Q: What does r2SCAN give for an In atom (bonded to 5 O; 3.14 Å from the defect) at an O vacancy holding one H (charge -1; as H on metal; the missing O was bonded to 2 Ga and 1 Zn; nearest metals Ga at 1.4 Å, Ga at 1.4 Å, Zn at 1.9 Å, Ga at 3.8 Å and In at 3.8 Å) in a-InGaZnO4 (low density, 5.24 g/cc) (remark: not checked against measurements; a learned potential made the glass; metals trap two of the electrons, and in HSE06 such forms are almost never as stable as charge +1; without the cell's charged background, about 0.2 eV higher per unit of positive charge; with the core hole its sign may differ)?
A: The In 1s binding energy shift without final-state effects, relative to the In average in the defect-free film is 0.22 eV and the In 1s BE shift (initial state only, same atom, defective minus pristine) is 0.02 eV.